First-principles data

1. Ru2Al3 in I4/mmm, tetragonal, C at a vacancy of Al near Al on Ru's site: RPBE (remark: not checked against measurements) formation energy relative to that of interstitial C next to a vacancy of Ru -0.34 eV